RPBE predicts that Al<sub>2</sub>AsSb (space group P-4m2) has a harmonic average of the effective mass of holes over crystal directions of 0.178 m_e, a VRH shear modulus G of 33.43 GPa, a modulus of elasticity (Hill average) of 83.05 GPa, a C<sub>11</sub> of 105.2 GPa and a C<sub>12</sub> of 18.48 GPa.
revTPSS predicts that NiAgSi4 (space group P4/mmm) (at 6 GPa) (remark: doubtful) has a near-Fermi-level density of states (DOS, window half-width ≈ 0.2 eV) of 0.378 states/eV per atom.